Simulation summary

r2SCAN+rVV10 run on monoclinic Pb3Sb2O8 [C2/m], +1.5% equibiaxial strain in (001) finished: calculated band gap = 2.25 eV